Calculated properties

optB88-vdW//rev-vdW-DF2 predicts that the SiF₃CH₃ adsorbate on the Si/Ti-terminated Ti₅Si₃(0001) facet (remark: the same calculation in rev-vdW-DF2 missed its lab check on binding energies; the program warned about an electronic state) has a harmonic free energy of adsorption at 10 Pa (200 °C) of -0.13 eV, a harmonic free energy of adsorption at 10 Pa (300 °C) of 0.13 eV and a harmonic free energy of adsorption at 10 Pa (400 °C) of 0.39 eV.